Computed values

Compound; Symmetry; System; Functional; Remark; Result; lab value
MgHf2Ni4Al; P-3m1, No. 164; (10-10)-plane biaxial strain: +1%, cell clamped out of plane; DFT (PBEsol); -; "density of states within about 0.2 eV of the Fermi energy 0.636 states/eV per atom; total energy per atom referenced to zero strain 2.818 meV per atom; mean in-plane stress σ_∥ (positive = tensile) 3.244 GPa"; -
MoZn4Cd2; I4/mmm; -; HSE06 hybrid DFT; -; bulk modulus B_0 90 GPa; -
Rb2SBr4; I4/mmm; +1.5% shear strain between [100] and [001]; PET-OMat-S (machine-learned potential); -; "total energy per atom referenced to zero strain 0.109 meV per atom; shear component of the stress tensor 0.059 GPa"; -
Zr3NbAl2C2; P-3m1; P-3m1 order with 17% unlike pairs; PBEsol+DMFT; -; "largest lasting magnetic moment of any d shell in the paramagnetic regime 0.045 μ_B; largest instantaneous d-shell moment m_inst 1.696 μ_B; quasiparticle mass enhancement 1/Z 1.028"; -
NaRuS2; P-3m1, No. 164; -; WC; doubtful: it includes the strain energy of another functional's geometry; formation enthalpy -0.65 eV per atom; -
TlGeBiI6; P312, No. 149; same cell size and shape as CsGeBiI6; r2SCAN meta-GGA; doubtful; electron effective mass 0.39 m₀; -
CsPdBr3; P63/mmc, No. 194; -; DFT (PBEsol); -; formation enthalpy -1.00 eV per atom; -
Cu4Zn2SiGeSe6Te2; Pm, No. 6; +5.4% shear deformation between [010] and [100]; B1WC; -; calculated minimum vertical band gap 0.861 eV; -
ordered Sn0.75Ge0.25O2; Immm, No. 71; -1.6% isotropic strain within the (001) plane; DFT (PBEsol); -; "strong optical absorption onset E_onset at 10 μm⁻¹ 3.607 eV; reflectivity R(λ = 589 nm) 14.97 %; n(589 nm) 2.259; extinction coefficient at 589 nm 0.073; n(193 nm) 2.371; extinction coefficient at 193 nm 0.646"; -
MnRu4Pb3; I4/mmm, No. 139; -; DFT (PBEsol); -; mean atomic volume 16.6 Å³/atom; -
BaSnO2Br2; P4mm; -; HSE06 hybrid DFT; -; calculated minimum vertical band gap 0.839 eV; -
Ge6Si5C5; Cm, No. 8; -; r2SCAN meta-GGA; -; formation enthalpy 0.53 eV per atom; -
C8H8N2O2; C2/c, No. 15; at 3 gigapascals; HSE06+D3; -; electron effective mass 1.47 m₀; -
Bi2SbS4; Imma, No. 74; +2% axial strain along [100] at fixed cross-section; DFT-LDA; -; density of states within about 0.4 eV of the Fermi energy 0.349 states/eV per atom; -
Ca3GdNP2; Immm, No. 71; -; MACE-MPA-0 (machine-learned potential); -; softest optical mode frequency at q = 0 (negative if unstable) 77.88 cm⁻¹; -
InBiO4; Cmcm; on the lattice of InVO4; DFT (PBEsol); -; calculated E_gap 0.00 eV; -
Hf4ScGaN2; P-6m2; -; r2SCAN meta-GGA; -; mean atomic volume 16.4 Å³/atom; -
IrAl8; I4/mmm; -0.75% biaxial strain in the (110) plane; HISS; -; calculated E_gap 0.00 eV; -
PdAu2Sn4; R-3m, No. 166; -; DFT-LDA; -; density of states within about 0.2 eV of the Fermi energy 0.421 states/eV per atom; -
LiMnPO5; P-1; -; DFT (PBEsol); -; total magnetic moment per atom 0.00 μB/atom; -
MnRu2PtNi4; P4/mmm; on the lattice of MnCo2PtNi4; vdW-DF-cx; -; total magnetic moment per atom 0.19 μB/atom; -
PbSnSTe; P21/m, No. 11; -; PET-OMAD-S (machine-learned potential); -; "G_VRH 24.25 GPa; VRH-averaged elastic modulus E 61.85 GPa; Voigt-Reuss-Hill Poisson ratio ν_VRH 0.275; v_L (polycrystal) 3.313 km s⁻¹; polycrystalline transverse sound velocity 1.845 km s⁻¹; Debye temperature (elastic) 200.7 K"; -
Ca2HgO3; Immm, No. 71; -; MACE-MPA-0 (machine-learned potential); without LO-TO splitting; ω_max(Γ) 358 cm⁻¹; -
WTiS4; Cm, No. 8; -; GFN1-xTB (tight binding); doubtful: it relaxed to a cell whose proportions differ from the given one's by over 8%; bulk modulus B_0 51 GPa; -
FePt2Zn; Pmmm; spins up-up-down; HSE06 hybrid DFT; -; "density of states within about 0.4 eV of the Fermi energy 0.261 states/eV per atom; spin polarisation of the electronic states near the Fermi level -16.28 %; maximum local spin moment 3.602 μ_B; energy difference E − E(ferromagnetic start) 103.5 meV per Fe atom"; -
TiAl7; Fm-3m, No. 225; -1% isotropic strain within the (001) plane; r2SCAN meta-GGA; -; calculated E_gap 0.00 eV; -
Sc5SbS4Te5; P3m1; -; GAM; doubtful: the gap is so narrow that the bands may be crossed or inverted; calculated minimum vertical band gap 0.415 eV; -
MgRh4CoGa2; P4/mmm, No. 123; -; r2SCAN meta-GGA; doubtful: the run may have ended in a false, metastable or unconverged electronic or spin state; total magnetic moment per atom 0.41 μB/atom; -
pyrochlore La2Sn2O7; -; uniaxial [110] strain of +3%; HSEsol; -; calculated minimum vertical band gap 4.150 eV; unstrained La2Sn2O7 (pyrochlore, Fd-3m): band gap = 4.3 eV
MoVTe4; P-3m1, No. 164; +1% isotropic strain within the (0001) plane; r2SCAN+rVV10; -; mean atomic volume 26.4 Å³/atom; -
Ba2ScAgO4; P4/mmm, No. 123; -; SevenNet-0 (machine-learned potential); -; bulk modulus B_0 76 GPa; -
RbSc2TlSe4; P-6m2; -; r2SCAN meta-GGA; -; mean atomic volume 26.9 Å³/atom; -